Within r2SCAN+rVV10, the etch step (*O)3SiF + H(g) → (*O)2SiF• + *OH (H• breaking the Si-O back bond, from the O side) on amorphous SiO2 with 4.1 OH per nm² (at a site where one Si atom starts bonded to F at 1.58, O at 1.60, O at 1.61, O at 1.63 Å, 1.45 nm² cell) (remark: one patch of a glass that a learned potential made; one site of one small amorphous model; the reference surface relaxed to a lower form; the surface is metastable, as it has a lower form) is found to have a Bader atomic charge of the reacting oxygen atom in the transition-state structure of -1.56 e, a Bader atomic charge of the reacting silicon atom in the transition-state structure of 3.13 e and a Bader atomic charge of the reacting hydrogen atom in the transition-state structure of 0.21 e.